Computed values

In experiments on TiP (P63/mmc), the formation enthalpy is -1.466 eV/atom (298 K). We ran PET-OMat-S (machine-learned potential) on titanium phosphide (space group P63/mmc) and found that its enthalpy of formation is -1.20 eV/atom.

We ran PET-OMat-S (machine-learned potential) on Pd3Zn3SnGe (space group Pm) and found that its enthalpy of formation is -0.32 eV/atom.

We ran PET-OMat-S (machine-learned potential) on SiNbCN (space group R3m) and found that its enthalpy of formation is -0.20 eV/atom.

We ran r²SCAN+rVV10 on α-tungsten diphosphide (remark: doubtful: it includes the strain energy of another functional's geometry) and found that its enthalpy of formation is -0.40 eV/atom.

We ran MACE-MPA-0 (machine-learned potential) on PtPd2NiSi4 (space group Pm) and found that its enthalpy of formation is -0.56 eV/atom.

We ran RPBE on MgZnO2 (space group R-3m) and found that its enthalpy of formation is -1.98 eV/atom.

We ran PBEsol on Y2Ga2AlN5 (space group I-4m2) and found that its enthalpy of formation is -0.96 eV/atom.

We ran PET-OMAD-S (machine-learned potential) on SnSi11 (space group Cm) and found that its enthalpy of formation is 0.05 eV/atom.